Computed values

| crystal | symmetry | case | method | remark | surface energy [J/m2] | measured |
|---|---|---|---|---|---|---|
| (001) wurtzite-derived Zn2SbN3 surface | - | - | r²SCAN+rVV10 | may be polar | 1.64 | - |
| (01-11) Hf2TiN3 surface | P-3m1, #164 | - | r²SCAN | - | 1.93 | - |
| (100) Hf4RhCu surface | Cmmm, #65 | - | r²SCAN+rVV10 | - | 2.26 | - |
| (21-30) 2H-GaP surface | - | - | r²SCAN+rVV10 | - | 0.96 | GaP (zinc-blende, F-43m): surface energy = 1.9 J/m² ((110) face) |
| DyTl3 | Pm-3m | (110) surface | r²SCAN | - | 0.69 | - |
| (001) Bi3SbTe6 surface | P2_1/m, #11 | - | r²SCAN+rVV10 | - | 0.25 | - |
| (011) KSbTeO6 surface | Imma, #74 | - | r²SCAN | - | 1.00 | - |
| (-121) Ba7VW8O32 surface | P1, #1 | - | r²SCAN | - | 0.50 | - |
| (210) Zr5CrSb2 surface | I4/mcm, #140 | - | r²SCAN | - | 1.49 | - |
| (011) Ba2AsS3I surface | Pnma, #62 | - | r²SCAN+rVV10 | - | 0.46 | - |
| (01-12) 1T-MoS2 surface | P-3m1, #164 | - | r²SCAN+rVV10 | perhaps lowered by a distortion | 0.27 | - |
| Hf5Sb3 | P63/mcm | (0001) surface | r²SCAN | - | 1.12 | - |
| HfPdGa | P-62m | (10-11) surface | r²SCAN | - | 1.81 | - |
| (100) TiMnGa2 surface | P4/mmm, #123 | - | r²SCAN | - | 1.44 | - |
| (100) MgCd2S3 surface | Cmc2_1, #36 | - | r²SCAN | - | 0.45 | - |
| (111) Cu2MgSiSe3S surface | Cm, #8 | - | r²SCAN | - | 0.51 | - |
| (110) SnGe7 surface | P-43m, #215 | - | r²SCAN | - | 1.05 | - |
| (10-14) LiBe4P3 surface | R-3m, #166 | - | r²SCAN | - | 0.55 | - |
| (001) CeCoAl4 surface | Pmma, #51 | - | r²SCAN | - | 1.24 | - |
| (001) Ca2Zn3Ga surface | Cm, #8 | - | r²SCAN | - | 0.72 | - |
| (21-31) FeBi surface | P6_3/mmc, #194 | - | r²SCAN | perhaps lowered by a distortion | 0.30 | - |
| (201) Ta2V3C4 surface | C2/m, #12 | - | r²SCAN | - | 2.20 | - |
| (111) Pt5SnP surface | P4/mmm, #123 | - | r²SCAN | perhaps lowered by a distortion | 1.19 | - |
| Hf2Zr2O | C2/m | (100) surface | r²SCAN | - | 1.60 | - |
| (201) Cs3SnTe3 surface | C2/c, #15 | - | r²SCAN+rVV10 | - | 0.32 | - |
| (10-10) Ti6ZnSb surface | P-6m2, #187 | - | r²SCAN | - | 1.55 | - |
| (100) KBi2CuS4 surface | Cmc2_1, #36 | - | r²SCAN | - | 0.35 | - |
| Ca2FeSbO6 | P21/c | (010) surface | r²SCAN+U | - | 1.42 | - |
| SmTiCo11 | Imm2 | (103) surface | r²SCAN | - | 2.26 | - |
| (0001) TmNi3Ga2 surface | P6/mmm, #191 | spin-paired calculation | r²SCAN | - | 1.81 | - |
| (20-1) Ag4In3Ga(SeO4)8 surface | C2/m, #12 | - | r²SCAN | may be polar | 0.87 | - |
| (110) Y8Pd7AgBi8 surface | F-43m, #216 | - | r²SCAN | - | 1.04 | - |